## tetragonal SiW9 in P42/mmc
r²SCAN results
formation energy: 0.10 eV/atom

## rhombohedral Hf4N3 in R3m, (0001) surface plane
r²SCAN results
surface energy: 2.27 J/m2

## Zr4TaB2 in P21/m
r²SCAN results
formation energy: -0.44 eV/atom

## orthorhombic Ni4O14PbTl3 in Pmma
r2SCAN+DMFT at 600 K, paramagnetic results
largest instantaneous local moment along one axis by DMFT: 1.30 μB
paramagnet's largest lasting local moment along one axis by DMFT: 0.63 μB
paramagnet's gap by DMFT: 0.0 eV

## IrZn4C3 in P-3
r²SCAN results
volume: 12.3 Å³/atom

## orthorhombic F2O4Ru2V in Pnnm
r2SCAN+U results
density: 5.94 g/cm³
energy above competing phases: 79 meV/atom
states at Fermi level: 0.29 per eV per atom

## GeV2S5 in C2/m
r2SCAN+rVV10 results
density: 3.09 g/cm³
energy above competing phases: 152 meV/atom
cohesive energy: 4.45 eV/atom

## orthorhombic AgCo2O4 in Pmmn
r2SCAN+U results
formation energy: -0.88 eV/atom